DFT results

C₄Ti₄W in I4/m, tetragonal by r²SCAN → volume 11.2 Å³ per atom
AsBa₂Cl in R3̄m, rhombohedral by derived from diffusion Monte Carlo on cohesion (with LDA's fixed nodes) and from the RPA on formation and cohesion (on r²SCAN's orbitals) → shortfall of the RPA's cohesive energy 0.18 eV per atom